r2SCAN+rVV10 with the RPA's correction predicts that a neutral vacant selenium site in 3R-niobium(IV) selenide in R3m has a V_Se formation energy (RPA-corrected) of 2.41 eV. r2SCAN with the RPA's correction predicts that a neutral vacant selenium site in orthorhombic ZrAsSe in Immm has a V_Se formation energy (RPA-corrected) of 2.95 eV.